RbPt(SO4)2 in P-1 by r2SCAN meta-GGA -> rms displacement u_rms of S along [100] at T = 298 K 0.105 angstrom, rms vibrational amplitude of S in the b direction at 298 K 0.117 angstrom, 298 K rms displacement ⟨u_c²⟩^(1/2) of sulfur atoms 0.103 angstrom, rms displacement u_rms of O along [100] at T = 298 K 0.129 angstrom, rms vibrational amplitude of O in the b direction at 298 K 0.138 angstrom, 298 K rms displacement ⟨u_c²⟩^(1/2) of oxygen atoms 0.131 angstrom
InGa4Sb5 in R3m by r²SCAN+rVV10 -> 298 K rms displacement ⟨u_c²⟩^(1/2) of indium atoms 0.121 angstrom, u_rms of In perpendicular to c at 298 K 0.139 angstrom, 298 K rms displacement ⟨u_c²⟩^(1/2) of gallium atoms 0.112 angstrom, u_rms of Ga perpendicular to c at 298 K 0.114 angstrom, 298 K rms displacement ⟨u_c²⟩^(1/2) of antimony atoms 0.106 angstrom, u_rms of Sb perpendicular to c at 298 K 0.111 angstrom
IrO2F in Cc by r2SCAN meta-GGA -> rms displacement u_rms of Ir along [100] at T = 298 K 0.051 angstrom, rms vibrational amplitude of Ir in the b direction at 298 K 0.056 angstrom, 298 K rms displacement ⟨u_c²⟩^(1/2) of iridium atoms 0.055 angstrom, rms displacement u_rms of O along [100] at T = 298 K 0.076 angstrom, rms vibrational amplitude of O in the b direction at 298 K 0.083 angstrom, 298 K rms displacement ⟨u_c²⟩^(1/2) of oxygen atoms 0.082 angstrom
Nb3O7F in Cm by r2SCAN meta-GGA -> rms displacement u_rms of F along [100] at T = 298 K 0.068 angstrom, rms vibrational amplitude of F in the b direction at 298 K 0.086 angstrom, 298 K rms displacement ⟨u_c²⟩^(1/2) of fluorine atoms 0.132 angstrom